DFT results

Within transition-state theory on PBEsol with r2SCAN+rVV10's prefactor, a single W adatom on one layer of pseudomorphic Pd on W(110) (remark: not checked against measurements; the added element's arrangement is assumed; the prefactor is assumed, and may be tenfold off; only a scale, as the barrier is under 3 kT) is found to have a single-path rate of place exchange between adatom and surface atom at 400 °C of 3.7e+11 s⁻¹. Within hybrid DFT (HSE06), the point defect Pd_W in tungstenite (WS2) (space group P63/mmc) (remark: less sure for a partly filled d or f shell; a charge may not be stable) is found to have a (−1/−2) defect level above the top of the valence band of 1.43 eV and a (−1/−2) defect level below the bottom of the conduction band of 0.16 eV. the surface reaction CH3C(CH)C(CH2)CH2* + O* ⟶ CH3C(C)C(CH2)CH2* + OH* on the Ru(10-15) slab was studied in harmonic transition-state theory on r2SCAN+rVV10//rev-vdW-DF2 (remark: the same calculation in rev-vdW-DF2 missed its lab check on barriers), where its log₁₀(k_1/s⁻¹), forward step, per site with θ = 1 for each adsorbed reactant, T = 200 °C equals 2.8, its log₁₀(k_1/s⁻¹), forward step, per site with θ = 1 for each adsorbed reactant, T = 300 °C equals 4.6, its log₁₀(k_1/s⁻¹), forward step, per site with θ = 1 for each adsorbed reactant, T = 400 °C equals 5.9 and its log10 of the reverse rate constant in s⁻¹ at 300 °C, per site at unit coverages equals 1.2. Ge on Al's site in Al7BN8 (space group Cm) (an ordered alloy, on the 4b site with 4 N neighbours at a mean 1.88 Å, with the pure elements as reservoirs) was studied in rev-vdW-DF2 with HSE06 band edges (remark: a lower state may be missing; not checked against measurements), where its E_form (E_F at midgap) equals 2.78 eV and its equilibrium charge state for a mid-gap Fermi level equals 1 e. Within rev-vdW-DF2, CHC adlayer on Si-terminated RhSi(011), MnP structure type, axes chosen so that b < a < c (A = 1.58 nm²) (remark: not checked against measurements; the surface itself rearranges; at best metastable in rev-vdW-DF2) is found to have a ΔE_f per adsorbate at 12.6 nm^-2 vs. CH4(g) and H2(g), mean of 4.35 eV. A Ga atom (neighbours O at 1.80, 1.82 and 1.95 Å; H at 1.59 Å; nearest metal Zn at 3.00 Å; 1.59 Å from the defect) at an O vacancy holding one H (charge -1; as H on metal; the missing O was bonded to 1 Ga and 2 Zn; nearest metals Ga at 1.8 Å, Zn at 2.1 Å, Zn at 2.6 Å, In at 2.9 Å and Ga at 3.1 Å) in low-density amorphous InGaZnO4 (5.53 g/cm³) was studied in HSE06 ΔSCF on r2SCAN geometries (remark: not checked against measurements; a learned potential made the glass; the structure isn't a minimum in HSE06; it may ionize in a larger cell; metals trap two of the electrons, and in HSE06 such forms are almost never as stable as charge +1; includes a lasting rearrangement of the glass; without the cell's charged background, about 0.2 eV higher per unit of positive charge), where its ΔE_B(Ga 2p) with respect to the pristine-film Ga average equals -0.16 eV. Within rev-vdW-DF2, adsorbed OH on the Co/Si-terminated (110) surface of CoSi2 (A = 1.21 nm²) (remark: the surface itself rearranges; may be far too high, as forms that rebuild the surface were set aside) is found to have a surface work function at 14.0 adsorbates/nm² of 3.70 eV and an average net Bader charge on each adsorbate at 14.0 nm^-2 of -0.77 e. Within r2SCAN + dilute-defect thermodynamics, the point defect V_Pt in PtAl (space group P213) (remark: not checked against measurements) is found to have an E_f,eff (low T, stoichiometric composition) of 1.56 eV. Within DFT-LDA, monoclinic (P21/c) HfO2 with Al on 3.12% of the cation sites and V on 3.12% of the cation sites (stress-free, one quasi-random Hf30AlVO64 cell) (remark: not checked against measurements) is found to have a pseudocubic short-axis length of 5.030 Å, an intermediate pseudo-cubic cell parameter of 5.109 Å and a pseudocubic long-axis length of 5.211 Å. Within hybrid DFT (HSE06), a Si dangling bond (backed by three Si, a model of the Pb1 centre) near the interface of SiO2 on Si(001) (model 2) (1.1 Å into the Si from interface 2) (remark: one site in one model; this method failed its lab check) is found to have a vertical charge transition level above the Si VBM (charge 0 → -1) of 1.39 eV, a relaxation energy after the vertical transition from charge 0 to -1 of 0.27 eV, a vertical charge transition level above the Si VBM (charge -1 → 0) of 0.69 eV, a relaxation energy after the vertical transition from charge -1 to 0 of 0.43 eV and a ΔQ between the relaxed geometries of charge states 0 and -1 of 2.8 amu^½ Å. NF3 on H-terminated Si0.5Ge0.5(100)-(2×1), with one H per dimer atom (molecular adsorbate, areal density 0.82 nm⁻²) was studied in RPBE-D3//r2SCAN+rVV10 (remark: not checked against measurements; one random arrangement of the alloy; at best metastable, as a reacted form is lower in r2SCAN+rVV10), where its adsorption energy (negative if bound) equals -0.08 eV. The reaction C4H12NSi* + H2O → C4H13NOSi + H* at a full inhibitor layer of bis(dimethylamino)dimethylsilane (bound by SiMe2(NMe2)2 → SiC4H12N* + C2H6N*; 1.1 per nm²) on bare TiN(100) slab (supercell area of 1.78 nm²) was studied in rev-vdW-DF2//r2SCAN+rVV10 (remark: r2SCAN+rVV10 missed its lab check on layers' densities and losses; from a constrained structure, not a true saddle; its electronic state is in doubt), where its saddle-point energy relative to the isolated reactants equals 1.72 eV. Within LAK on r2SCAN geometries, a Ga atom (neighbours O at 1.82, 1.92 and 1.95 Å; H at 1.95 Å; nearest metal Zn at 2.70 Å; 1.69 Å from the defect) with the most spin in its sphere at an O vacancy holding one H (charge 0; as H on metal; the missing O was bonded to 2 Ga and 1 Zn; nearest metals Ga at 1.7 Å, Zn at 1.9 Å, Ga at 1.9 Å, Ga at 2.9 Å and Zn at 3.5 Å) in amorphous 1:3:2 indium-gallium-zinc oxide (remark: not checked against measurements; a learned potential made the glass; the isotropic part lacks core polarization; this form is never the stable one in HSE06) is found to have a ⁶⁹Ga isotropic HFC constant of 2332 MHz, a principal value of A(⁶⁹Ga) with the smallest magnitude of 2259 MHz, a ⁶⁹Ga HFC tensor principal value of intermediate magnitude of 2264 MHz and a largest-magnitude principal value of the ⁶⁹Ga hyperfine tensor of 2474 MHz. An O atom (bonded to 2 In and 1 Ga; 3.25 Å from the defect) at interstitial H (charge +1; as a hydroxyl; nearest metals Zn at 2.4 Å, In at 2.5 Å, Ga at 2.6 Å, Ga at 2.9 Å and In at 2.9 Å) in amorphous 3:1:2 indium-gallium-zinc oxide was studied in HSE06 on r2SCAN geometries (remark: such values missed their lab check; a learned potential made the glass; includes a lasting rearrangement of the glass), where its ¹⁷O quadrupolar coupling constant C_Q equals 5.11 MHz. The reaction [C6H6N]* + MoCl5 → Cl* + [C6H6N]MoCl4 at a full inhibitor layer of aniline (bound by aniline + OH* → C6H6N* + H2O; 4.2 per nm²) on amorphous HfO2 surface bearing 6.7 OH groups per nm² (supercell area 1.19 nm², p_gas = 10 Pa) was studied in transition-state theory on HSE06-D3(BJ)//r2SCAN+rVV10 (remark: not checked against measurements; from a constrained structure, not a true saddle; one patch of a glass that a learned potential made; with estimated vibrations), where its log10 of the backward rate constant (s⁻¹) at 400 °C equals -0.2 and its log10 of the probability of reaction per gas-surface collision at 400 °C equals -4.5. Within B3LYP-D4/C-PCM with no outer waters, aqueous [CoF2(H2O)4]⁺ (octahedral, singlet) is found to have a maximum harmonic vibrational wavenumber of 3772 cm^-1. aqueous [Si(H3SiO4)2(OH)2] (tetrahedral, singlet, ligand bound by 2 O, protonated at O ×6; ligand, in any protonation state: silicate) was studied in B3LYP-D4/C-PCM with no outer waters, where its distance from the most positive H to its bonded O atom equals 0.970 Å, its ZPE correction equals 332.7 kJ/mol and its Si coordination number equals 4. Within hybrid DFT (HSE06), Sc on Si's site in diamond cubic Si (space group Fd-3m) (net spin 1 μB at charge 0 and 0 μB at charge -1) (remark: such energies were too low in their lab check) is found to have a photon energy of vertical emission on electron capture at charge 0, if radiative of 0.56 eV and a vertical photoionization energy for hole emission from charge state 0 of 0.57 eV. Within B3LYP-D4/C-PCM, the second transition state in the aqueous cleavage of the Si-O bond of Si(OH)3-OH by H3PO4 with H3O⁺ (3 further explicit waters, etchant at 1 mol/L, its parts already together, associative path; at this point: Si-O breaks) is found to have a length of the Si–O bond to the leaving group of 2.221 Å and an imag. freq. (abs. value) of 99 cm^-1. the H3O⁺-assisted cleavage of the Si-O bond in the HSQ model cluster SiH3-OSiH3 by aqueous HF (explicit solvation by 3 extra waters, 1 molar etchant in preassociated form, associative channel) was studied in r2SCAN-D4/SMD//B3LYP-D4 (remark: this method missed its lab check; no saddle was found, so a constrained structure stands in for it), where its ΔG‡ for Si-O bond cleavage via TS3 measured from the separated reactants at 25 °C equals 35.7 kJ/mol. the gas-phase reaction Al(CH3CH(CH2)CH3)2(N(CH3)2) → AlH(CH3CH(CH2)CH3)(N(CH3)2) + CH3C(CH2)CH3 was studied in PBE0-D3(BJ) (remark: the same calculation in ωB97M-V missed its lab check on main-group barriers), where its Eyring activation enthalpy at 298 K (single step) equals 126.5 kJ/mol and its ΔS‡ at 298 K and 1 bar for one step equals -3 J/(mol K). Within PBE0-D3(BJ)//ωB97X-D3(BJ), the dissociative (e,2e) reaction of gas-phase CH yielding C⁺ and atomic H (remark: not checked against measurements) is found to have a thermodynamic threshold (T = 0 K) of 14.92 eV. a two-atom system of uncharged N and Br in free space (lowest electronic state found, head-on collision, vs. center-of-mass energy) was studied in scalar-relativistic MP2 (remark: not checked against measurements), where its r_min at 1 eV equals 1.400 Å, its r_min at 3 eV equals 1.334 Å, its r_min at 10 eV equals 1.204 Å, its r_min at 30 eV equals 1.040 Å, its r_min at 100 eV equals 0.824 Å and its r_min at 300 eV equals 0.603 Å. the reaction CH3NH* → CH3* + NH* on Si-terminated Mo5Si3(110) was studied in rev-vdW-DF2 (remark: this method missed its lab check), where its forward activation barrier from the adsorbed reactant equals 2.40 eV.